{"compound": "MgZn3Se4(102)", "space_group": "I-42m, no. 121", "method": "r²SCAN", "surface formation energy [J/m2]": 0.44}
{"compound": "Cmce P(010) on Fm-3m CaTe(100)", "method": "r2SCAN+rVV10", "work per unit area to separate the interface into two free surfaces [J/m2]": 0.371, "shortest interfacial contact distance [Å]": 3.41, "interface dipole potential step ΔV [eV]": 0.287}
{"compound": "β-gallia-structured Ga2O3(100) with a Cu3Au(111) overlayer", "method": "r2SCAN+rVV10", "interfacial separation [Å]": 2.46}
{"compound": "cubic Laves phase LuIr2(111)/hexagonal HfB2(10-11)", "method": "r2SCAN+rVV10", "work per unit area to separate the interface into two free surfaces [J/m2]": 4.26, "shortest interfacial contact distance [Å]": 2.11, "work function of the film minus that of the substrate [eV]": 1.11}
{"compound": "Rh/ZnTe(110) stack", "method": "r2SCAN with HSE06 band edges", "remark": "this method failed a lab check: a barrier's change between two contacts on one III–V crystal; this method failed a lab check: a barrier's change between two nitrides or other such compounds on Si or Ge", "Schottky barrier Φn [eV]": 1.21, "Schottky barrier Φp [eV]": 0.754}
{"compound": "Ba6BiP3", "space_group": "P21/m", "method": "derived from HSE06 and from an estimate of the branch point (r2SCAN+rVV10)", "shifted branch-point energy relative to the conduction band minimum [eV]": -0.669}
{"compound": "P6/mmm AlB2(10-11) on Cmc21 Sr2Nb2O7(010)", "method": "r2SCAN+rVV10 with HSE06 band edges", "remark": "this method failed a lab check: a barrier's change between two metals on one substrate", "Schottky barrier Φn [eV]": 0.0241, "Schottky barrier Φp [eV]": 4.03}
{"compound": "cubic SrN2O6(100)/orthorhombic MoO3(100)", "method": "r2SCAN+rVV10", "work per unit area to separate the interface into two free surfaces [J/m2]": 0.215, "shortest interfacial contact distance [Å]": 2.57, "interface dipole potential step ΔV [eV]": 0.654}